Simulation summary

Compound; System; Method; Shortest distance from the molecule's H to the surface's H [Å]; Net Bader charge of the adsorbed molecule [e]
Cu (111), bare; "H2 adsorbed on a full inhibitor layer of methanethiol (bound by MeSH → CH3S* + ½ H2; 6.1 per nm²), 1.48 nm² surface unit cell"; r2SCAN+rVV10; 2.48; 0.00